First-principles data

Within N12, ScGa₂AlN₄ (space group Pmm2) is found to have a bulk modulus B_0 of 179 GPa.
MnSi₂ (space group P6₄22) was studied in optPBE-vdW, where its bulk modulus B_0 equals 178 GPa.
Within MACE-MPA-0 (machine-learned potential), CoRu₃Sn₈ (space group P422) is found to have a bulk modulus B_0 of 117 GPa.
Sc₂Nb₂O₇ (space group C2/m) was studied in PBEsol, where its bulk modulus B_0 equals 135 GPa.